First-principles data

HSE06 run on ordered Ba0.75Sr0.25O in Pm-3m finished: calculated band gap = 3.5 eV
r²SCAN run on rock-salt GdBi finished: largest atomic moment = 7.10 μB, magnetisation = 0.00 T, size of the spin polarisation at Fermi level = 0.00 %, lead of parallel spins over the best other order = -11 meV per magnetic atom
r²SCAN run on LiNb3O8(1 0 -2) surface in P2_1/c finished: surface energy = 1.0 J/m2
r²SCAN+U, with HSE06's ε∞ run on ZrWO4 in P2/c finished: highest vibration at Γ, with the longitudinal shift = 777 cm⁻¹, largest principal refractive index = 2.43
HSE06 run on SrSn3S4 in Pm finished: highest vibration at Γ, without the longitudinal shift, in HSE06 = 301 cm⁻¹, scattering efficiency of the strongest Raman line above 50 cm⁻¹ in HSE06 = 11977.1 10⁻⁹ per cm and steradian, scattering efficiency of all the Raman lines above 50 cm⁻¹, longitudinal ones aside, in HSE06 = 44224.8 10⁻⁹ per cm and steradian, share of the strongest Raman line in the spectrum's area, in HSE06 = 27 %, frequency of the strongest Raman line in HSE06 = 170 cm⁻¹
r²SCAN run on LiMgAlH6 in P321 finished: calculated band gap = 4.1 eV
DD-RSH-CAM with spin-orbit coupling run on monoclinic GaAlO3 in C2/m finished: calculated excess of the least direct gap over the band gap by DD-RSH-CAM = 0.06 eV
DD-RSH-CAM with spin-orbit coupling run on ZnSiAsP in I2_12_12_1 finished: calculated band gap = 1.8 eV